First-principles data

At the r2SCAN+rVV10 level, a 2D form of NbS₂ (niobium(IV) sulfide) (parallel-stacked bilayer, S on top of S) shows a DOS within ~0.2 eV of EF of 0.866 states/eV per atom and an adhesion energy between the two layers of 0.226 J/m².
According to r2SCAN+D3(BJ), a 2D form of BiSbSe₂Te has an ionisation energy of 5.80 eV.